## GaAl4BN6 (Cm), at 6 GPa
PBE results
longest distance from N to its first shell of neighbours: 1.953 Å
change in volume: -2.756 %

## ZrWTe₈ (P422, no. 89)
PBEsol results
density: 7.454 g/cm³
mean distance to the nearest neighbour: 2.840 Å
lattice constant a: 6.481 Å
lattice constant c: 6.873 Å
mean distance from the Zr site to its 8 nearest neighbours: 2.944 Å

## CrTiHfN₃ (P3m1, no. 156)
PBE results
density of states within about 0.2 eV of the Fermi level: 0.395 states/eV per atom
spin polarisation near the Fermi level: 3.19 %
largest spin moment on one atom: 2.171 μB

## ordered Ni₂Ge₀.₇₅Si₀.₂₅ (P6̄m2, no. 187)
r2SCAN results
lattice constant a: 3.953 Å
lattice constant c: 10.03 Å
density: 8.756 g/cm³
mean distance to the nearest neighbour: 2.349 Å

## CdZnO2 (P3m1), at 20 GPa
PET-OMat-S+D3(BJ) (machine-learned potential) results
volume: 12.4 Å³ per atom

## Zr₅CuPb₃ (P6₃/mcm, no. 193)
EAM (force field) results
remark: doubtful: it relaxed to a cell whose proportions differ from the given one's by over 8%
volume: 26.2 Å³ per atom

## titanium(IV) carbide (Fm3̄m, no. 225), keeping the TiN lattice
PBEsol results
bulk modulus: 341 GPa
observed: unstrained TiC (NaCl structure, Fm-3m): bulk modulus 242 GPa (from elastic constants)

## TaNb3P4 (Pmm2)
PET-MAD-S 1.6 (machine-learned potential) results
bulk modulus: 170 GPa

## HfPd2Te4Se2 (P3m1), -0.8% biaxial strain in the (0001) plane
PBE+D3(BJ) results
lattice constant a: 3.863 Å
lattice constant c: 16.50 Å
density: 8.253 g/cm³
mean distance to the nearest neighbour: 2.683 Å
shortest distance from Hf to its first shell of neighbours: 2.864 Å
longest distance from Hf to its first shell of neighbours: 2.869 Å

## Zn2GeSiN4 (P21), +3% biaxial strain in the (001) plane, other dimensions held
MACE-MPA-0 (machine-learned potential) results
energy relative to the unstrained cell: 25.30 meV/atom
mean in-plane stress, positive in tension: 11.35 GPa

## TiPdSi₂ (P4/mmm, no. 123)
WC results
density of states within about 0.2 eV of the Fermi level: 0.497 states/eV per atom
mean Fermi velocity: 4.317 10⁵ m/s

## ordered Al₀.₇₅In₀.₂₅N (Cm, no. 8), uniaxial strain ε = +1.5% along [010]
r2SCAN results
lattice constant a: 11.73 Å
lattice constant b: 3.250 Å
lattice constant c: 5.547 Å
density: 4.469 g/cm³
mean distance to the nearest neighbour: 1.921 Å
shortest distance from In to its first shell of neighbours: 2.084 Å

## NbWSSe₃ (P3m1, no. 156), +1% (0001) biaxial strain
GFN1-xTB (tight binding) results
volume: 18.1 Å³ per atom

## Pt₂AgCu₃ (Pm, no. 6)
r2SCAN+rVV10 results
remark: doubtful: it includes the strain energy of another functional's geometry
formation energy: -0.07 eV per atom

## w-BN (P63mc), +1.5% biaxial strain in the (0001) plane
GW (G0W0@PBE) results
calculated band gap: 6.87 eV
observed: unstrained BN (phase not stated): band gap 6.4 eV (300 K, indirect)

## hexagonal diamond elemental silicon, uniaxial strain ∥ [11̄00]: +2.4%, transverse dimensions constant
SCC-DFTB (tight binding) results
lowest optical phonon at the zone centre (negative if imaginary): 126.0 cm⁻¹